Computed values

1. In2O3(110)/LiB3O5(100) interface: r²SCAN+rVV10 ideal work of separation 1.39 J m-2, minimum distance across the interface d_min 1.40 Å, interface dipole (ID) -0.463 eV
2. monoclinic HfO2(111)/AlInAs2(100) [zincblende (110)] interface: r²SCAN+rVV10 ideal work of separation 1.15 J m-2, minimum distance across the interface d_min 1.83 Å, interface dipole (ID) -1.02 eV
3. Li(110)/rock salt-structured SrO(001): r²SCAN+rVV10 (remark: this method failed a lab check: a work of adhesion's change between two substrates) ideal work of separation 0.920 J m-2, W_ad (capped at 2γ_metal) 0.922 J m-2, contact angle 46.9 °
4. RbHoO2(0001)/hexagonal Si3N4(11-20) interface: r²SCAN+rVV10 ideal work of separation 0.769 J m-2, minimum distance across the interface d_min 2.96 Å, interface dipole (ID) -6.23 eV
5. NiAl(110)/Lu2Ti2O7(110) interface: r²SCAN+rVV10 (remark: this method failed a lab check: work of separation) ideal work of separation 0.852 J m-2
6. Bi(01-12)/NbRuSb(110) interface: r²SCAN+rVV10 (remark: this method failed a lab check: work of separation) ideal work of separation 1.55 J m-2
7. PbSe(100)/DyNiSb(110) interface, fit 3: r²SCAN+rVV10 ideal work of separation 1.32 J m-2, minimum distance across the interface d_min 2.47 Å, interface dipole (ID) 0.113 eV
8. Cu2SnTe3(010)/PtO2(010) interface: r²SCAN+rVV10 (remark: this method failed a lab check: work of separation) ideal work of separation 1.30 J m-2
9. Sb(0001)/rock salt-structured CaO(001): r²SCAN+rVV10 (remark: this method failed a lab check: a work of adhesion's change between two substrates) ideal work of separation 0.350 J m-2, W_ad (capped at 2γ_metal) 0.353 J m-2, contact angle 79.9 °
10. Li2O(111)/Ba3P2O8(0001) interface: r²SCAN+rVV10 ideal work of separation 0.528 J m-2, minimum distance across the interface d_min 2.16 Å, interface dipole (ID) 0.916 eV
11. P-6m2 MoC(10-11) on Pnma Ni2Ge(100): r²SCAN+rVV10 ideal work of separation 3.94 J m-2, minimum distance across the interface d_min 1.89 Å, contact potential difference V_CPD -0.796 eV
12. Pt(110)/V3Ge(110) interface: r²SCAN+rVV10 ideal work of separation 7.18 J m-2, minimum distance across the interface d_min 2.39 Å, contact potential difference V_CPD 1.66 eV
13. GeSb2Te4(0001)/TaON(100) interface: r²SCAN+rVV10 ideal work of separation 0.304 J m-2, minimum distance across the interface d_min 3.03 Å, interface dipole (ID) -0.482 eV
14. GaSb(110)/Na2O(110) interface: r²SCAN+rVV10 ideal work of separation 0.770 J m-2, minimum distance across the interface d_min 1.84 Å, interface dipole (ID) 2.21 eV
15. CuAl(10-1)/Ti2AlN(0001) interface: r²SCAN+rVV10 ideal work of separation 3.93 J m-2, minimum distance across the interface d_min 2.47 Å, contact potential difference V_CPD -0.473 eV
16. GaSb(110)/YNiSb(110) interface, fit 2: r²SCAN+rVV10 ideal work of separation 1.49 J m-2, minimum distance across the interface d_min 2.37 Å, interface dipole (ID) 0.803 eV
17. hexagonal C(0001)/Al(111) interface: r²SCAN+rVV10 ideal work of separation 0.372 J m-2, minimum distance across the interface d_min 3.55 Å, contact potential difference V_CPD 0.121 eV
18. tetragonal BaTiO3(110)/MnF2(100) interface: r²SCAN+rVV10 ideal work of separation 1.38 J m-2, minimum distance across the interface d_min 1.98 Å, interface dipole (ID) -1.21 eV
19. Ta2N(10-10)/MgCN2(01-12) interface: r²SCAN+rVV10 (remark: this method failed a lab check: work of separation) ideal work of separation 1.46 J m-2
20. P4/nmm CaHI(001) on Fd-3m Si(100): r²SCAN+rVV10 ideal work of separation 0.321 J m-2, minimum distance across the interface d_min 3.74 Å, interface dipole (ID) -0.416 eV
21. NbB(010)/TiSi(210) interface: r²SCAN+rVV10 ideal work of separation 3.82 J m-2, minimum distance across the interface d_min 2.30 Å, contact potential difference V_CPD -0.564 eV
22. FePd(100)/Pd3B(001) interface: r²SCAN+rVV10 ideal work of separation 2.98 J m-2, minimum distance across the interface d_min 2.06 Å, contact potential difference V_CPD -0.964 eV
23. Fd-3m ZrMo2(100) on P4/mmm NbIr(100): r²SCAN+rVV10 ideal work of separation 5.30 J m-2, minimum distance across the interface d_min 2.50 Å, contact potential difference V_CPD -1.07 eV
24. Fm-3m Al(100) on Fm-3m Ca(100): r²SCAN+rVV10 ideal work of separation 1.70 J m-2, minimum distance across the interface d_min 3.26 Å, contact potential difference V_CPD 1.41 eV
25. Pd(111)/Sn-terminated orthorhombic perovskite-structured CaSnO3(010): r²SCAN+rVV10 (remark: this method failed a lab check: a work of adhesion's change between two substrates) ideal work of separation 1.89 J m-2, W_ad (capped at 2γ_metal) 1.89 J m-2, contact angle 89.9 °
26. Mo(110)/ZrO2(001) (baddeleyite type): r²SCAN+rVV10 (remark: this method failed a lab check: a work of adhesion's change between two substrates) ideal work of separation 2.24 J m-2, W_ad (capped at 2γ_metal) 2.24 J m-2, contact angle 110 °
27. LaRh(010)/TaNi3(001) interface: r²SCAN+rVV10 ideal work of separation 2.79 J m-2, minimum distance across the interface d_min 2.66 Å, contact potential difference V_CPD -2.09 eV
28. Cr(110)/rock salt-structured TiN(110): r²SCAN+rVV10 ideal work of separation 3.69 J m-2, W_ad (capped at 2γ_metal) 3.69 J m-2, contact angle 79.8 °, interfacial distance 1.91 Å
29. W2B(001)/α-W(110) interface: r²SCAN+rVV10 ideal work of separation 6.50 J m-2, minimum distance across the interface d_min 2.60 Å, contact potential difference V_CPD 0.0975 eV
30. Ti5Si4(101)/Mo3Si(100) interface, fit 2: r²SCAN+rVV10 ideal work of separation 4.15 J m-2, minimum distance across the interface d_min 2.34 Å, contact potential difference V_CPD 0.372 eV
31. BaCO3(100)/Ba2TiSi2O8(100) interface: r²SCAN+rVV10 ideal work of separation 1.15 J m-2, minimum distance across the interface d_min 2.14 Å, interface dipole (ID) -0.0962 eV
32. Mo(110) on HfO2(111) (baddeleyite structure): r²SCAN+rVV10 (remark: this method failed a lab check: a work of adhesion's change between two substrates) ideal work of separation 1.75 J m-2, W_ad (capped at 2γ_metal) 1.75 J m-2, contact angle 119 °